With r²SCAN, we obtain for RbRhTe2 (R-3m) a volume of 29.5 Å³ per atom.